We ran r²SCAN on CoCu8 in I4/mmm (on the lattice of CoNi8) and found that its mean distance to the nearest neighbour is 2.456 Å and its mean distance from the Cu site to its 12 nearest neighbours is 2.461 Å.
When Co3 N1 Pt1 in Pm3̄m, cubic (+2% biaxial strain in the (001) plane, other dimensions held) is calculated with r²SCAN, the mean distance to the nearest neighbour is 2.073 Å, the shortest distance from Co to its first shell of neighbours is 1.895 Å and the longest distance from Co to its first shell of neighbours is 1.933 Å.
When Ba2Cd4P2SbAs in I4mm (on the lattice of Ba2Ca4P2SbAs) is calculated with r²SCAN, the mean distance to the nearest neighbour is 2.926 Å and the mean distance from the Cd site to its 2 nearest neighbours is 2.733 Å.
We ran r²SCAN on CuGaSiO4 in Imma (on the lattice of CuInSiO4) and found that its mean distance to the nearest neighbour is 1.747 Å and its mean distance from the Ga site to its 6 nearest neighbours is 2.173 Å.
We ran PBEsol on Al2 As3 In2 P1 in C2/m, monoclinic (+3.6% biaxial strain in the (001) plane, other dimensions held) and found that its mean distance to the nearest neighbour is 2.674 Å, its shortest distance from As to its first shell of neighbours is 2.699 Å and its longest distance from As to its first shell of neighbours is 2.983 Å.
When InGa3As4 in Pmm2 (+1% biaxial strain in the (010) plane, other dimensions held) is calculated with HSE06, the mean distance to the nearest neighbour is 2.495 Å, the shortest distance from As to its first shell of neighbours is 2.466 Å and the longest distance from As to its first shell of neighbours is 2.635 Å.
When Cd1 Mg1 Se2 in R3m, rhombohedral (-3.6% uniaxial strain along [0001], other dimensions held) is calculated with HSE06, the mean distance to the nearest neighbour is 2.561 Å, the shortest distance from Cd to its first shell of neighbours is 2.620 Å and the longest distance from Cd to its first shell of neighbours is 2.625 Å.
When Al2 Pd3 Zn1 in P4/mmm, tetragonal (on the lattice of Mg2Pd3Zn) is calculated with r²SCAN, the mean distance to the nearest neighbour is 2.675 Å and the mean distance from the Al site to its 14 nearest neighbours is 2.863 Å.